IrPtO4 (Pmmm) by GGA-PBE => average DOS within approximately ±0.4 eV of the Fermi level 0.514 states/eV per atom
trigonal PtSTe (P3m1, No. 156) by PET-OMat-S (machine-learned potential) => mean atomic volume 22.1 Å3/atom
WMoSi4 (Imma), (110) surface, 7.8 Å film by GGA-PBEsol => mean NN distance 2.463 angstrom, slab thickness d between the centres of the outermost atoms 7.274 angstrom, minimum atomic pair distance r_min 2.358 angstrom
trigonal Ga2AlSb3 (P3m1, No. 156), neutral Al vacancy, 24-atom cell, chemical potentials of the pure elements by r²SCAN => formation energy 2.46 eV
Zn2SnGeS6 (R3) by PBE+D3(BJ) => mean atomic volume 19.0 Å3/atom
orthorhombic PtNiSi2 (Pmn2_1, No. 31) by GGA-PBEsol => average DOS within approximately ±0.2 eV of the Fermi level 0.280 states/eV per atom
orthorhombic InGa2As3 (Imm2, No. 44), (100) face, t_film = 4.1 Å by HSE06@PBE => EA 3.36 eV
Pb2SnSSe2 (P3m1) by LAK => calculated E_gap 0.69 eV
trigonal In2NAs (P3m1, No. 156), Cd-on-In substitution (4-fold site), doped with 25% cadmium by GGA-PBE => average DOS within approximately ±0.4 eV of the Fermi level 0.242 states/eV per atom
ScSbSe2Te (R3m), sheet, 1 layer by rev-vdW-DF2 (remark: doubtful) => EA 5.02 eV
monoclinic Cs2LiSbIBr5 (Cm, No. 8) by GGA-PBE => calculated E_gap 0.72 eV
LuGa3 (Pm-3m), (111) surface, 4.8 Å film by DFT-LDA (remark: doubtful: it includes the strain energy of another functional's geometry) => surface energy γ 1.22 J/m²
hexagonal BN (P-6m2, No. 187), two-dimensional crystal, 2 layers thick by r²SCAN+rVV10 => mean NN distance 1.444 angstrom, vertical distance between the top and bottom atoms 3.292 angstrom, average interlayer spacing 3.290 angstrom
rhombohedral In7PAs6 (R3, No. 146), Pb-on-In substitution (site 1 of 3), 1/14 substitution by DFT-LDA (remark: doubtful: it includes the strain energy of another functional's geometry) => energy of substitution 1.32 eV
rhombohedral Hf2Mo2C3 (R3m, No. 160), neutral Hf vacancy (3-fold site), 28-site supercell by r²SCAN => mean outward relaxation of the nearest neighbours around the defect -0.064 angstrom, largest displacement of a host atom 0.166 angstrom
CaF2-type NiSi2, (111) face, t_film = 15.7 Å by LDA (VWN) (remark: doubtful: it includes the strain energy of another functional's geometry) => surface energy γ 1.31 J/m²